MgY2Ag (space group P4mm, no. 99)
functional: LAK
density of states within about 0.2 eV of the Fermi energy: 1.160 states/eV per atom
average electron speed at the Fermi level: 2.587 10⁵ m/s

InB4Sb5 (space group Imm2, no. 44)
functional: SevenNet-0 (machine-learned potential)
volume per atom: 20.9 Å3/atom

RuPtO4 (space group Cmmm, no. 65)
functional: PBEsol
volume per atom: 10.6 Å3/atom

Cs2ThBrCl4I (space group I4mm, no. 107)
functional: optB88-vdW
remark: doubtful: it includes the strain energy of another functional's geometry
formation energy from the elements: -2.29 eV/atom

Ag2In2SeS3 (space group C2), +1% biaxial strain in the (001) plane
functional: SevenNet-l3i5 (machine-learned potential)
lowest zone-center optical phonon frequency (negative if imaginary): 34.47 cm^-1

Ta4AuIn3 (space group P4/mmm)
functional: PBEsol
remark: without LO-TO splitting
highest Γ-point phonon frequency: 181 cm^-1

Pb2SnI6 (space group C2/m)
functional: LDA
K_0: 19 GPa

Co3PdSi4 (space group R3, no. 146)
functional: r2SCAN
electron-phonon resistivity at 300 K: 37.3 μΩ·cm

Mg2YPd2 (space group I4/mmm, no. 139)
functional: HISS
lowest zone-center optical phonon frequency (negative if imaginary): 91.14 cm^-1

NbIr3 (space group P63/mmc, no. 194)
functional: LDA
density of states within about 0.4 eV of the Fermi energy: 0.429 states/eV per atom

V9Ti2Re (space group Cmmm, no. 65)
functional: HSE06
volume per atom: 13.8 Å3/atom

HfSnO4 (space group I41/amd)
functional: HSE06
cell parameter a: 6.765 Å
c-axis lattice parameter: 6.800 Å
D_calc: 7.710 g/cm³
nearest-neighbor distance averaged over all atoms: 1.955 Å

Sn3GeS8 (space group P1, no. 1)
functional: PBEsol
K_0: 15 GPa

CdZnSSe (space group P3m1)
functional: r2SCAN+D3(BJ)
static dielectric constant ε_0: 9.0

Ti2SnO6 (space group P-31m, no. 162)
functional: HSE06+BSE
binding energy of the first direct exciton: 0.455 eV
n at 589 nm including e–h interaction: 2.447

Ba3SiS4O (space group R3m, no. 160)
functional: PBEsol
elastic constant C33: 49.78 GPa
elastic constant C44: 14.48 GPa
ν_H: 0.343
longitudinal sound speed in the polycrystalline material: 4.043 km s⁻¹
shear sound speed (polycrystalline): 1.977 km s⁻¹
elastic Debye temperature θ_D: 220.3 K